Calculated properties

DFT (r2SCAN) gives a Ga atom (bonded to 4 O; 3.68 Å from the defect) at an O vacancy holding two H (charge 0; as two H on metals; the missing O was bonded to 3 In and 1 Ga; nearest metals In at 2.1 Å, Ga at 2.2 Å, In at 2.3 Å, In at 2.4 Å and In at 3.3 Å) in amorphous In-Ga oxide (In:Ga = 3:1) (remark: not checked against measurements; a learned potential made the glass; with the core hole its sign may differ) a Ga 1s XPS binding energy shift (initial-state approximation) referenced to the mean of all Ga sites in the defect-free film of 0.10 eV and a ΔEB(Ga 1s, initial state) with respect to the same site in the defect-free cell of 0.16 eV.

DFT (r2SCAN) predicts that a Ga atom (bonded to 4 O; 3.74 Å from the defect) at interstitial H (charge -1; as H on metal; nearest metals Zn at 1.7 Å, Ga at 1.7 Å, Zn at 2.8 Å, Ga at 3.1 Å and Ga at 3.1 Å) in amorphous gallium zinc oxide with an atomic Ga:Zn ratio of 5:1 (remark: not checked against measurements; a learned potential made the glass; usually not the lowest form at this charge; without the cell's charged background, about 0.2 eV higher per unit of positive charge; with the core hole its sign may differ) has a Ga 1s XPS binding energy shift (initial-state approximation) referenced to the mean of all Ga sites in the defect-free film of -0.50 eV and a ΔEB(Ga 1s, initial state) with respect to the same site in the defect-free cell of -0.06 eV.

DFT (r2SCAN) predicts that a Ga atom (bonded to 4 O; 3.95 Å from the defect) at an O vacancy holding one H (charge +1; as H on metal; the missing O was bonded to 1 Ga and 2 Zn; nearest metals Ga at 1.7 Å, Zn at 2.0 Å, Zn at 2.2 Å, Zn at 2.9 Å and Zn at 3.8 Å) in amorphous gallium zinc oxide with an atomic Ga:Zn ratio of 1:1 (remark: not checked against measurements; a learned potential made the glass; without the cell's charged background, about 0.2 eV higher per unit of positive charge; with the core hole its sign may differ) has a Ga 1s XPS binding energy shift (initial-state approximation) referenced to the mean of all Ga sites in the defect-free film of -0.25 eV and a ΔEB(Ga 1s, initial state) with respect to the same site in the defect-free cell of 0.06 eV.

DFT (r2SCAN) predicts that a Ga atom (bonded to 4 O; 3.11 Å from the defect) (the higher in shift of 2 such) at interstitial H (charge -1; as H on metal; nearest metals In at 1.7 Å, Ga at 2.5 Å, Ga at 3.1 Å, Ga at 3.1 Å and In at 3.2 Å) in non-crystalline In–Ga–Zn oxide with [In]:[Ga]:[Zn] = 1:2:1 (remark: not checked against measurements; a learned potential made the glass; usually not the lowest form at this charge; without the cell's charged background, about 0.2 eV higher per unit of positive charge; with the core hole its sign may differ) has a Ga 1s XPS binding energy shift (initial-state approximation) referenced to the mean of all Ga sites in the defect-free film of 0.00 eV and a ΔEB(Ga 1s, initial state) with respect to the same site in the defect-free cell of -0.13 eV.

DFT (r2SCAN) predicts that a Ga atom (bonded to 5 O; 2.95 Å from the defect) at interstitial H (charge -1; as a hydroxyl; nearest metals In at 2.4 Å, In at 2.5 Å, In at 2.5 Å, In at 2.6 Å and Ga at 3.0 Å) in amorphous In-Ga oxide (In:Ga = 2:1) (remark: not checked against measurements; a learned potential made the glass; metals trap two of the electrons, and in HSE06 such forms are almost never as stable as charge +1; includes a lasting rearrangement of the glass; without the cell's charged background, about 0.2 eV higher per unit of positive charge; with the core hole its sign may differ) has a Ga 1s XPS binding energy shift (initial-state approximation) referenced to the mean of all Ga sites in the defect-free film of 0.00 eV and a ΔEB(Ga 1s, initial state) with respect to the same site in the defect-free cell of 0.01 eV.

DFT (r2SCAN) gives a Ga atom (bonded to 4 O; 2.35 Å from the defect) at interstitial H (charge +1; as a hydroxyl; nearest metals Ga at 2.3 Å, Ga at 2.5 Å, Ga at 2.5 Å, Ga at 2.7 Å and Zn at 2.8 Å) in amorphous gallium zinc oxide with an atomic Ga:Zn ratio of 2:1 (remark: not checked against measurements; a learned potential made the glass; includes a lasting rearrangement of the glass; without the cell's charged background, about 0.2 eV higher per unit of positive charge; with the core hole its sign may differ) a Ga 1s XPS binding energy shift (initial-state approximation) referenced to the mean of all Ga sites in the defect-free film of 0.11 eV and a ΔEB(Ga 1s, initial state) with respect to the same site in the defect-free cell of 0.21 eV.

DFT (r2SCAN) predicts that a Ga atom (bonded to 4 O and 1 H; to 4 O without the defect; 1.97 Å from the defect) at an O vacancy holding two H (charge +2; as one H on metal and a hydroxyl; the missing O was bonded to 3 Ga; nearest metals Ga at 2.0 Å, Ga at 2.1 Å, Ga at 2.3 Å, Ga at 2.8 Å and Ga at 3.1 Å) in amorphous indium gallium oxide with an atomic In:Ga ratio of 1:2 (remark: not checked against measurements; a learned potential made the glass; without the cell's charged background, about 0.2 eV higher per unit of positive charge; with the core hole its sign may differ) has a Ga 1s XPS binding energy shift (initial-state approximation) referenced to the mean of all Ga sites in the defect-free film of 0.62 eV and a ΔEB(Ga 1s, initial state) with respect to the same site in the defect-free cell of 0.42 eV.

DFT (r2SCAN) predicts that a Ga atom (bonded to 5 O; 2.83 Å from the defect) at interstitial H (charge +1; as a hydroxyl; nearest metals Zn at 2.5 Å, Ga at 2.6 Å, In at 2.6 Å, Ga at 2.8 Å and Ga at 2.8 Å) in non-crystalline In–Ga–Zn oxide with [In]:[Ga]:[Zn] = 1:4:1 (remark: not checked against measurements; a learned potential made the glass; includes a lasting rearrangement of the glass; without the cell's charged background, about 0.2 eV higher per unit of positive charge; with the core hole its sign may differ) has a Ga 1s XPS binding energy shift (initial-state approximation) referenced to the mean of all Ga sites in the defect-free film of -0.32 eV and a ΔEB(Ga 1s, initial state) with respect to the same site in the defect-free cell of -0.19 eV.